Simulation summary

DFT (r2SCAN) gives a neutral sulfur vacancy (V_S) in cobalt arsenide sulfide (CoAsS) [P213, cubic] (at the S-rich extreme) an E_f of 3.48 eV.